We ran r²SCAN+rVV10 on a top Pb atom (originally bonded to 7 F) carrying 1 HCOO (the surface has 1 F fewer) on β-PbF<sub>2</sub>(111) surface (cell area 1.35 nm²) and found that its q<sub>Bader</sub>(Pb) is 1.57 e, its total Bader charge on the ligands is -0.84 e, its displacement of the Pb atom toward the vacuum is -0.14 Å, its minimum bond length of the Pb atom to the surface is 2.38 Å and its no. of Pb-surface bonds left is 5.